Simulation summary

InGaZnO4 (amorphous, quench rate = 270 K/ps), Zn atom (bonded to 5 O; to 4 O without the defect; 3.50 Å from the defect) at an O vacancy holding two H (charge 0; as two H on metals; the missing O was bonded to 1 In, 1 Ga and 2 Zn; nearest metals Ga at 1.9 Å, Zn at 2.1 Å, Zn at 3.1 Å, In at 3.3 Å and In at 3.4 Å) / DFT-r2SCAN (remark: such values missed their lab check; a learned potential made the glass; includes a lasting rearrangement of the glass) / quadrupole coupling C_Q of ⁶⁷Zn: -26.6 MHz / field-gradient asymmetry η: 0.55
amorphous In-Ga-Zn oxide (In:Ga:Zn = 1:1:2), Zn atom (bonded to 4 O at 1.91 to 2.10 Å), defect-free, quenched sample 2 / LAK on r2SCAN geometries (remark: such values missed their lab check; a learned potential made the glass) / quadrupole coupling C_Q of ⁶⁷Zn: 37.6 MHz
amorphous multicomponent oxide with In, Ga and Zn cations in a mole ratio of 1:1:4, Zn atom (bonded to 4 O at 1.95 to 2.07 Å), pristine, quenched model 4 / LAK on r2SCAN geometries (remark: such values missed their lab check; a learned potential made the glass; the sign means little, as η is near 1) / quadrupole coupling C_Q of ⁶⁷Zn: -15.8 MHz
amorphous multicomponent oxide with In, Ga and Zn cations in a mole ratio of 5:1:6, Zn atom (bonded to 4 O; 3.88 Å from the defect) at interstitial H (charge -1; as a hydroxyl; nearest metals Zn at 2.4 Å, Zn at 2.5 Å, Zn at 2.5 Å, Ga at 2.7 Å and In at 2.8 Å) / LAK on r2SCAN geometries (remark: such values missed their lab check; a learned potential made the glass; it may ionize in a larger cell; metals trap two of the electrons, and in HSE06 such forms are almost never as stable as charge +1; includes a lasting rearrangement of the glass) / quadrupole coupling C_Q of ⁶⁷Zn: -27.5 MHz
amorphous In-Zn mixed oxide with a molar In-to-Zn ratio of 1:3, Zn atom (bonded to 3 O and 1 H; to 4 O without the defect; 1.75 Å from the defect) at an O vacancy holding one H (charge +1; as H on metal; the missing O was bonded to 4 Zn; nearest metals Zn at 1.7 Å, Zn at 2.0 Å, Zn at 2.4 Å, Zn at 2.6 Å and Zn at 3.4 Å) / HSE06 on r2SCAN geometries (remark: such values missed their lab check; a learned potential made the glass; includes a lasting rearrangement of the glass; the sign means little, as η is near 1) / quadrupole coupling C_Q of ⁶⁷Zn: -13.8 MHz
amorphous multicomponent oxide with In, Ga and Zn cations in a mole ratio of 4:2:3, Zn atom (bonded to 5 O; 3.97 Å from the defect) at interstitial H (charge -1; as H on metal; nearest metals In at 2.0 Å, In at 2.0 Å, In at 2.3 Å, Zn at 3.0 Å and Zn at 3.0 Å) / HSE06 on r2SCAN geometries (remark: such values missed their lab check; a learned potential made the glass; usually not the lowest form at this charge; includes a lasting rearrangement of the glass) / quadrupole coupling C_Q of ⁶⁷Zn: -18.6 MHz
amorphous Ga-Zn mixed oxide with a molar Ga-to-Zn ratio of 1:5, Zn atom (bonded to 4 O; 3.30 Å from the defect) at an O vacancy holding one H (charge -1; as H on metal; the missing O was bonded to 2 Ga and 1 Zn; nearest metals Ga at 1.7 Å, Zn at 1.8 Å, Ga at 2.5 Å, Zn at 3.1 Å and Zn at 3.3 Å) / DFT-r2SCAN (remark: such values missed their lab check; a learned potential made the glass; metals trap two of the electrons, and in HSE06 such forms are almost never as stable as charge +1) / quadrupole coupling C_Q of ⁶⁷Zn: -9.8 MHz / field-gradient asymmetry η: 0.42
amorphous multicomponent oxide with In, Ga and Zn cations in a mole ratio of 1:3:6, Zn atom (neighbours O at 1.94, 1.97 and 2.04 Å; H at 1.69 Å; nearest metal Zn at 2.92 Å; 1.69 Å from the defect) at interstitial H (charge -1; as H on metal; nearest metals Zn at 1.7 Å, Zn at 1.7 Å, Ga at 2.6 Å, Zn at 2.7 Å and Ga at 3.0 Å) / LAK on r2SCAN geometries (remark: such values missed their lab check; a learned potential made the glass; usually not the lowest form at this charge) / quadrupole coupling C_Q of ⁶⁷Zn: -18.1 MHz / field-gradient asymmetry η: 0.41